Relaxed structures from a DFT study of Cu on Ga's site at the As core of the Frank partial of vacancy type in GaAs (F-43m)

They can include metastable forms and reference structures, such as a clean host or a free molecule. Learned potentials proposed many of the starting structures, and made any amorphous part.

The defect in the dipole's cell (As308CuGa307, charge +2, net moment 0.9 μB), relaxed in r2SCAN:
616
Lattice="21.3215 -21.2769 -1.8854 20.0624 21.2769 1.9412 0 0 16.0337" pbc="T T T"
As 23.971 -11.885 0.047
Ga 26.292 -11.058 0.019
As 26.289 -8.598 0.027
Ga 21.699 -7.76 0.045
Ga 28.535 -7.632 -0.001
As 33.072 -7.466 0.024
Ga 14.815 -7.399 0.048
Ga 7.857 -6.651 0.044
Ga 35.273 -6.261 0.048
As 21.701 -5.314 0.043
As 28.506 -5.221 0.018
As 14.84 -4.965 0.041
Ga 24.004 -4.551 0.033
As 7.895 -4.187 0.035
Ga 30.549 -3.893 0.029
As 35.276 -3.735 0.047
Ga 10.259 -3.637 -0.038
Ga 3.34 -2.97 0.032
As 24.099 -2.116 0.03
Ga 29.537 -1.703 0.038
Ga 26.363 -1.228 0.016
As 3.478 -0.489 0.049
As 19.104 -18.344 0.095
Ga 21.491 -17.585 0.1
As 21.589 -15.121 0.074
Ga 23.95 -14.349 0.058
Ga 16.951 -14.102 0.074
As 17 -11.634 0.061
Ga 19.349 -10.952 0.06
Ga 12.435 -10.41 0.075
As 19.374 -8.5 0.053
As 12.443 -7.954 0.084
Ga 17.189 -4.335 0.059
Ga 37.636 -2.85 0.055
As 17.243 -1.913 0.076
Ga 19.561 -1.175 0.061
Ga 12.629 -0.67 0.087
As 37.707 -0.355 0.051
Ga 14.967 2.14 0.212
Cu 10.873 3.234 0.511
As 12.618 1.662 0.907
Ga 9.563 7.347 1.736
As 9.599 9.888 1.802
Ga 29.731 -10.708 1.947
As 7.393 6.087 1.902
As 14.089 7.655 1.921
As 16.309 11.027 1.949
Ga 11.684 11.312 1.903
Ga 27.499 -14.329 2.003
As 27.495 -11.824 2.015
As 22.835 -8.593 2.048
As 29.78 -8.223 1.997
Ga 25.147 -7.779 2.03
Ga 31.889 -6.803 2.027
As 25.142 -5.326 2.036
Ga 27.4 -4.397 2.016
As 31.886 -4.283 2.03
As 4.482 -3.858 2.037
Ga 6.866 -3.206 2.05
Ga 34.054 -2.936 2.043
As 27.719 -1.965 2.024
As 13.708 -1.748 2.038
Ga 23 -1.253 2.041
As 34.066 -0.308 2.04
Ga 4.784 0.291 2.034
Ga 31.877 0.988 2.03
As 23.003 1.175 2.038
Ga 25.309 1.95 2.027
As 4.968 2.787 2.024
Ga 7.403 3.5 1.994
As 32.159 3.472 2.022
Ga 34.545 4.028 2.024
As 25.308 4.358 2.022
Ga 27.655 4.923 2.019
Ga 20.833 5.305 2.031
As 34.655 6.516 2.012
As 27.731 7.358 2.004
As 20.856 7.742 2
Ga 30.112 7.858 2.007
Ga 23.17 8.479 1.999
Ga 16.334 8.585 1.972
As 30.126 10.317 1.999
As 23.189 10.92 1.983
Ga 25.529 11.598 1.989
Ga 18.614 11.867 1.964
As 25.556 14.042 1.978
As 18.633 14.321 1.954
Ga 20.972 15.1 1.966
As 21.033 17.558 1.96
As 22.68 -18.413 2.108
Ga 17.939 -17.49 2.096
As 25.142 -15.163 2.058
As 18.066 -15.009 2.081
Ga 20.43 -14.281 2.077
As 20.478 -11.816 2.066
As 13.547 -11.341 2.069
Ga 22.817 -11.053 2.051
Ga 15.904 -10.725 2.069
As 15.921 -8.275 2.064
As 8.954 -7.575 2.055
Ga 18.271 -7.63 2.061
Ga 11.306 -6.976 2.061
As 18.292 -5.192 2.062
As 11.316 -4.494 2.061
Ga 20.609 -4.461 2.053
Ga 13.726 -4.145 2.05
As 20.692 -2.023 2.053
Ga 16.084 -1.086 2.066
As 7.119 -0.714 2.052
Ga 38.946 0.453 2.055
As 16.267 1.311 2.073
Ga 18.538 2.098 2.055
As 18.54 4.527 2.054
Ga 13.903 5.259 2.183
As 11.491 4.737 2.532
As 12.783 1.48 3.397
As 10.865 6.855 3.717
Ga 12.898 8.274 3.909
As 12.892 10.708 3.922
Ga 15.131 11.774 3.949
As 15.145 14.25 3.941
As 17.496 17.597 3.948
Ga 26.291 -11.062 4.023
As 26.287 -8.6 4.03
As 12.447 -7.944 4.043
Ga 28.524 -7.617 3.992
As 33.071 -7.469 4.036
As 28.499 -5.211 4.015
Ga 24.007 -4.553 4.044
Ga 30.547 -3.892 4.026
As 35.275 -3.737 4.046
Ga 3.34 -2.971 4.033
Ga 29.534 -1.703 4.015
Ga 19.57 -1.171 4.047
Ga 26.363 -1.234 4.042
As 3.482 -0.489 4.014
Ga 1.151 0.392 4.003
As 30.534 0.491 4.038
Ga 35.359 0.515 4.036
As 26.398 1.147 4.046
Ga 21.882 2.017 4.041
Ga 15.091 2.126 4.01
As 35.618 3.047 4.034
Ga 3.753 3.636 3.998
As 28.738 4.113 4.044
As 21.922 4.451 4.04
Ga 31.129 4.472 4.039
Ga 24.23 5.191 4.042
As 31.214 6.932 4.017
Ga 33.582 7.474 4.02
As 24.281 7.62 4.002
As 17.444 7.782 3.993
Ga 26.621 8.272 3.988
Ga 19.742 8.588 4.002
As 26.644 10.705 3.987
As 19.748 11.033 3.976
Ga 29.02 11.243 4
Ga 22.075 11.792 3.984
As 22.11 14.244 3.973
Ga 24.462 14.953 3.984
Ga 17.463 15.129 3.955
Ga 19.864 18.396 3.959
As 19.96 20.872 3.954
As 19.109 -18.343 4.104
Ga 21.498 -17.586 4.11
As 21.593 -15.122 4.082
Ga 23.955 -14.352 4.066
Ga 16.95 -14.106 4.085
As 23.971 -11.887 4.053
As 17 -11.637 4.077
Ga 19.349 -10.952 4.071
Ga 12.44 -10.399 4.059
As 19.375 -8.499 4.069
Ga 21.701 -7.761 4.056
Ga 14.816 -7.386 4.075
Ga 7.854 -6.652 4.063
Ga 35.272 -6.262 4.053
As 21.703 -5.314 4.059
As 14.84 -4.952 4.073
Ga 17.19 -4.332 4.066
As 7.891 -4.186 4.071
Ga 37.634 -2.85 4.062
As 24.098 -2.118 4.052
As 17.254 -1.911 4.05
Ga 12.692 -0.837 4.075
As 37.706 -0.355 4.056
Ga 8.224 0.086 4.145
As 19.586 1.26 4.075
As 8.572 2.577 4.075
As 15.173 4.516 4.1
Ga 17.441 5.353 4.059
Ga 10.258 -3.664 4.166
Ga 11.059 3.053 4.235
As 10.337 -1.242 4.783
Ga 28.615 1.821 4.8
Ga 9.55 7.328 5.799
As 9.6 9.869 5.828
Ga 29.705 -10.659 5.937
As 7.354 6.132 5.904
As 13.996 7.513 5.949
Ga 11.684 11.307 5.922
Ga 27.496 -14.32 6.048
As 27.49 -11.812 6.029
As 29.767 -8.185 5.99
Ga 25.152 -7.78 6.039
Ga 31.883 -6.781 6.028
As 25.147 -5.327 6.045
Ga 27.406 -4.401 6.026
As 31.881 -4.262 6.035
As 4.462 -3.855 6.044
Ga 34.069 -2.945 6.049
As 27.742 -1.969 6.034
As 34.126 -0.335 6.048
Ga 4.658 0.329 6.035
Ga 31.935 0.867 6.039
Ga 25.219 1.908 6.041
As 4.955 2.811 6.009
As 32.156 3.408 6.031
Ga 7.379 3.586 6.03
Ga 34.53 4.019 6.036
As 25.342 4.338 6.032
Ga 27.675 5.056 6.026
Ga 20.822 5.298 6.047
As 34.654 6.508 6.027
As 27.717 7.454 6.012
As 20.868 7.737 6
Ga 30.115 7.877 6.015
Ga 16.257 8.516 5.987
Ga 23.18 8.482 6.003
As 30.133 10.331 6.007
As 23.191 10.92 5.989
As 16.28 10.978 5.96
Ga 25.535 11.58 5.997
Ga 18.592 11.842 5.975
As 25.558 14.03 5.991
As 18.622 14.303 5.963
Ga 20.964 15.092 5.973
As 21.031 17.552 5.965
As 22.695 -18.408 6.119
Ga 17.939 -17.49 6.104
As 25.142 -15.155 6.078
As 18.067 -15.009 6.09
Ga 20.43 -14.28 6.085
As 20.482 -11.815 6.074
As 13.538 -11.316 6.078
Ga 22.819 -11.053 6.06
Ga 15.9 -10.721 6.083
As 22.84 -8.593 6.058
As 15.915 -8.27 6.085
As 8.971 -7.582 6.064
Ga 18.264 -7.623 6.075
Ga 11.356 -7.098 6.073
As 18.279 -5.184 6.08
As 11.405 -4.672 6.075
Ga 20.598 -4.459 6.065
Ga 13.745 -4.036 6.074
Ga 6.827 -3.177 6.069
As 20.651 -2.023 6.072
As 13.873 -1.601 6.059
Ga 22.968 -1.261 6.055
Ga 16.216 -1.038 6.068
As 6.916 -0.648 6.093
Ga 38.956 0.453 6.062
As 22.935 1.167 6.059
As 16.124 1.368 6.091
Ga 18.44 2.114 6.063
As 18.522 4.54 6.08
Ga 13.997 5.066 6.145
As 12.049 3.505 6.476
As 10.368 -1.205 7.308
Ga 28.617 1.825 7.273
Ga 12.687 -0.534 7.919
As 10.708 6.872 7.858
Ga 12.846 8.206 7.948
As 12.877 10.667 7.932
As 15.139 14.246 7.948
Ga 26.29 -11.056 8.041
As 26.289 -8.596 8.043
Ga 28.53 -7.618 8.011
As 33.065 -7.442 8.039
As 28.502 -5.211 8.029
Ga 30.548 -3.889 8.041
Ga 10.27 -3.624 7.975
Ga 26.364 -1.233 8.033
Ga 8.329 0.191 7.972
Ga 1.158 0.397 8.039
As 30.534 0.493 8.039
As 26.402 1.149 8.031
As 35.62 3.045 8.04
Ga 3.775 3.646 8.015
As 28.739 4.121 8.013
Ga 31.13 4.475 8.019
Ga 24.227 5.188 8.02
As 31.216 6.935 8.019
Ga 33.579 7.492 8.025
As 24.279 7.618 8.011
As 17.469 7.801 7.986
Ga 26.619 8.269 8.032
Ga 19.763 8.597 7.993
As 26.642 10.702 8.012
As 19.757 11.039 7.98
Ga 29.015 11.241 8.011
Ga 15.114 11.762 7.955
Ga 22.081 11.797 7.99
As 22.11 14.248 7.98
Ga 24.459 14.955 7.988
Ga 17.461 15.129 7.962
As 17.499 17.599 7.955
Ga 19.872 18.401 7.967
As 19.986 20.878 7.963
As 19.108 -18.342 8.109
Ga 21.496 -17.582 8.115
As 21.589 -15.12 8.091
Ga 23.948 -14.346 8.082
Ga 16.954 -14.102 8.094
As 23.971 -11.883 8.064
As 17.003 -11.633 8.086
Ga 19.352 -10.95 8.079
Ga 12.436 -10.4 8.094
As 19.377 -8.497 8.076
As 12.443 -7.942 8.105
Ga 21.703 -7.76 8.064
Ga 14.806 -7.355 8.085
Ga 7.864 -6.642 8.061
Ga 35.272 -6.252 8.062
As 21.704 -5.313 8.066
As 14.823 -4.91 8.093
Ga 24.009 -4.553 8.05
Ga 17.178 -4.307 8.084
As 7.908 -4.173 8.052
As 35.275 -3.73 8.062
Ga 3.35 -2.957 8.05
Ga 37.636 -2.848 8.07
As 24.099 -2.117 8.053
As 17.219 -1.883 8.117
Ga 29.534 -1.701 8.052
Ga 19.544 -1.162 8.088
As 3.495 -0.473 8.067
As 37.706 -0.353 8.066
Ga 35.36 0.515 8.061
As 19.544 1.269 8.077
Ga 21.851 2.017 8.068
As 8.562 2.821 8.088
As 21.918 4.451 8.053
Ga 17.434 5.38 8.098
Ga 15.033 2.142 8.154
As 15.17 4.541 8.187
As 12.625 1.882 8.333
Ga 10.63 4.397 8.28
Ga 9.464 7.603 9.797
As 14.116 7.66 9.943
As 9.523 10.054 9.875
Ga 11.681 11.348 9.918
Ga 29.674 -10.612 10.017
As 29.755 -8.153 10.036
Ga 31.885 -6.778 10.047
Ga 27.404 -4.398 10.037
As 31.881 -4.263 10.048
As 27.725 -1.966 10.043
Ga 4.813 0.315 10.046
Ga 31.878 0.988 10.046
Ga 25.297 1.948 10.046
As 4.968 2.817 10.046
As 32.16 3.472 10.038
Ga 34.546 4.029 10.041
As 25.305 4.356 10.041
Ga 27.653 4.924 10.036
As 7.368 6.191 9.963
As 34.657 6.517 10.03
As 27.731 7.359 10.021
As 20.863 7.744 10.007
Ga 30.112 7.861 10.024
Ga 23.176 8.482 10.011
Ga 16.359 8.598 9.985
As 30.129 10.319 10.016
As 23.195 10.924 9.997
As 16.315 11.037 9.965
Ga 25.534 11.604 10.004
Ga 18.622 11.874 9.981
As 25.563 14.05 9.994
As 18.638 14.328 9.97
Ga 20.978 15.108 9.983
As 21.042 17.566 9.977
As 22.679 -18.41 10.126
Ga 17.941 -17.492 10.112
As 25.128 -15.156 10.091
As 18.067 -15.012 10.098
Ga 20.43 -14.282 10.096
Ga 27.474 -14.308 10.075
As 20.481 -11.817 10.083
As 27.477 -11.801 10.056
As 13.549 -11.336 10.086
Ga 22.818 -11.054 10.071
Ga 15.902 -10.71 10.087
As 22.84 -8.595 10.066
As 15.918 -8.254 10.085
Ga 25.15 -7.78 10.051
As 8.964 -7.563 10.07
Ga 18.269 -7.615 10.079
Ga 11.313 -6.946 10.077
As 25.146 -5.327 10.054
As 18.283 -5.175 10.084
As 11.316 -4.456 10.082
Ga 20.603 -4.453 10.071
Ga 13.697 -3.96 10.067
As 4.504 -3.833 10.051
Ga 6.892 -3.164 10.057
Ga 34.055 -2.928 10.059
As 20.676 -2.015 10.078
As 13.608 -1.521 10.068
Ga 22.989 -1.252 10.061
Ga 16.028 -1.028 10.097
As 7.179 -0.646 10.059
As 34.068 -0.304 10.056
Ga 38.948 0.456 10.068
As 22.987 1.176 10.063
Ga 18.453 2.106 10.092
Ga 7.369 3.616 10.089
As 18.527 4.537 10.096
Ga 20.825 5.306 10.059
As 16.155 1.367 10.154
Ga 13.982 5.271 10.196
As 11.561 4.767 10.655
As 10.869 6.955 11.659
As 12.587 1.71 11.766
Ga 12.934 8.324 11.917
As 12.899 10.748 11.929
Ga 28.514 -7.597 12.042
As 33.07 -7.451 12.05
Ga 3.348 -2.96 12.046
Ga 29.536 -1.7 12.039
As 3.489 -0.478 12.018
Ga 1.155 0.395 12.013
As 35.62 3.047 12.049
Ga 3.749 3.643 12.033
As 31.217 6.934 12.034
Ga 33.584 7.478 12.036
As 24.28 7.622 12.018
As 17.475 7.799 12.001
Ga 26.622 8.277 12.004
Ga 19.768 8.597 12.01
As 26.649 10.711 12.002
As 19.763 11.044 11.99
Ga 29.025 11.253 12.015
Ga 15.143 11.796 11.963
Ga 22.087 11.804 11.997
As 15.15 14.267 11.955
As 22.124 14.258 11.989
Ga 24.477 14.971 11.999
Ga 17.47 15.14 11.97
As 17.5 17.605 11.963
Ga 19.869 18.403 11.974
As 19.963 20.878 11.966
As 19.107 -18.345 12.121
Ga 21.494 -17.588 12.13
As 21.587 -15.125 12.104
Ga 23.945 -14.353 12.098
Ga 16.95 -14.108 12.099
As 23.965 -11.887 12.079
As 17.002 -11.639 12.087
Ga 26.278 -11.053 12.061
Ga 19.35 -10.952 12.086
Ga 12.443 -10.39 12.073
As 26.282 -8.592 12.059
As 19.377 -8.5 12.08
As 12.444 -7.932 12.055
Ga 21.703 -7.761 12.071
Ga 14.803 -7.334 12.078
Ga 7.856 -6.647 12.073
Ga 35.274 -6.253 12.069
As 21.705 -5.314 12.071
As 28.493 -5.196 12.05
As 14.81 -4.881 12.071
Ga 24.009 -4.553 12.06
Ga 17.173 -4.305 12.084
As 7.889 -4.181 12.079
Ga 30.549 -3.889 12.054
As 35.276 -3.729 12.062
Ga 37.636 -2.846 12.078
As 24.1 -2.118 12.064
As 17.209 -1.882 12.073
Ga 19.536 -1.159 12.067
Ga 26.366 -1.233 12.059
As 37.707 -0.352 12.071
As 30.538 0.492 12.055
Ga 35.361 0.516 12.054
As 26.404 1.148 12.057
As 19.538 1.272 12.102
Ga 21.847 2.018 12.061
Ga 14.933 2.157 12.132
As 8.546 2.639 12.132
As 28.741 4.116 12.059
As 21.917 4.453 12.064
Ga 31.131 4.474 12.055
Ga 24.227 5.192 12.06
Ga 17.41 5.369 12.098
Ga 10.251 -3.644 12.192
Ga 12.634 -0.63 12.222
Ga 8.251 0.12 12.194
As 15.129 4.545 12.187
Ga 10.949 3.339 12.591
Ga 28.62 1.824 12.813
As 10.318 -1.239 12.854
Ga 9.557 7.365 13.757
As 9.589 9.903 13.834
As 7.38 6.112 13.934
As 14.11 7.656 13.939
Ga 11.679 11.331 13.927
As 27.495 -11.823 14.05
Ga 29.72 -10.686 13.973
As 29.776 -8.206 14.02
Ga 25.223 1.91 14.048
As 4.941 2.804 14.041
As 32.158 3.409 14.047
As 25.347 4.34 14.045
Ga 27.679 5.058 14.041
As 34.654 6.508 14.042
As 27.718 7.458 14.028
As 20.866 7.738 14.02
Ga 30.117 7.881 14.031
Ga 23.179 8.482 14.021
Ga 16.349 8.592 13.997
As 30.136 10.337 14.022
As 23.192 10.922 14.006
As 16.317 11.035 13.974
Ga 25.536 11.583 14.012
Ga 18.622 11.874 13.99
As 25.559 14.033 14.006
As 18.638 14.328 13.978
Ga 20.977 15.106 13.988
As 21.04 17.564 13.979
As 22.685 -18.413 14.141
Ga 17.937 -17.492 14.121
As 25.15 -15.164 14.096
As 18.064 -15.011 14.106
Ga 20.426 -14.282 14.104
Ga 27.514 -14.333 14.059
As 20.478 -11.817 14.091
As 13.537 -11.316 14.091
Ga 22.814 -11.052 14.081
Ga 15.899 -10.722 14.085
As 22.837 -8.593 14.076
As 15.913 -8.269 14.071
Ga 25.146 -7.775 14.062
As 8.969 -7.58 14.078
Ga 18.264 -7.626 14.082
Ga 11.355 -7.097 14.09
Ga 31.886 -6.789 14.054
As 25.145 -5.323 14.065
As 18.278 -5.188 14.079
As 11.399 -4.672 14.094
Ga 20.597 -4.461 14.073
Ga 27.403 -4.392 14.057
As 31.884 -4.269 14.059
Ga 13.733 -4.009 14.103
As 4.449 -3.868 14.059
Ga 6.811 -3.198 14.074
Ga 34.07 -2.948 14.069
As 20.65 -2.025 14.072
As 27.743 -1.962 14.057
As 13.823 -1.565 14.149
Ga 22.968 -1.262 14.064
Ga 16.174 -1.029 14.11
As 6.878 -0.688 14.078
As 34.128 -0.337 14.066
Ga 4.641 0.322 14.055
Ga 38.956 0.452 14.078
Ga 31.937 0.867 14.057
As 22.94 1.166 14.059
Ga 18.394 2.115 14.107
Ga 7.374 3.533 14.118
Ga 34.532 4.018 14.052
As 18.504 4.541 14.105
Ga 20.81 5.298 14.067
As 16.062 1.379 14.166
Ga 13.933 5.255 14.184
As 11.622 4.567 14.747
Ga 28.619 1.825 15.285
As 10.307 -1.211 15.379
As 10.898 6.831 15.684
Ga 12.917 8.292 15.916
As 12.896 10.725 15.935
Ga 8.195 0.146 15.997
As 26.403 1.153 16.042
Ga 3.764 3.632 16.041
As 28.74 4.121 16.028
Ga 31.132 4.475 16.035
Ga 24.233 5.191 16.032
As 31.215 6.936 16.034
Ga 33.58 7.491 16.04
As 24.277 7.62 16.031
As 17.463 7.786 16.014
Ga 26.619 8.27 16.049
Ga 19.756 8.586 16.019
As 26.641 10.703 16.028
As 19.753 11.033 15.999
Ga 29.015 11.242 16.026
Ga 15.137 11.79 15.97
Ga 22.077 11.79 16.008
As 22.105 14.241 15.997
As 15.148 14.265 15.964
Ga 24.452 14.946 16.005
Ga 17.47 15.139 15.979
As 17.502 17.607 15.972
Ga 19.875 18.404 15.982
As 19.988 20.88 15.975
Ga 1.15 0.392 16.058
As 30.535 0.492 16.055
Ga 35.36 0.513 16.079
As 19.579 1.256 16.069
Ga 21.876 2.015 16.071
As 8.597 2.61 16.087
As 35.618 3.043 16.057
As 21.926 4.45 16.061
Ga 17.38 5.353 16.112
As 15.088 4.543 16.197
